DFT results

CuC5NH5Cl3 (space group P-1) was studied in r2SCAN+rVV10, where its electron DOS effective mass equals 17 m₀, its N_c at 300 K equals 1.7e+21 cm⁻³, its energy offset of the next same-spin conduction band equals 0.14 eV, its hole effective mass equals 27 m₀, its DOS effective mass m*_DOS (holes) equals 15 m₀ and its valence band effective density of states N_v at 300 K equals 1.4e+21 cm⁻³.
Cr5NiO9 (space group P-3) was studied in r2SCAN+U shifted to the HSE06 gap, where its calculated E_onset − E_g equals 0.07 eV, its direct absorption onset at α = 10 μm⁻¹ equals 2.25 eV, its optical absorption coefficient for vertical transitions at a wavelength of 589 nm equals 4.4 per μm and its theoretical maximum power conversion efficiency of a 0.5 μm thick solar cell from direct absorption equals 25.7 %.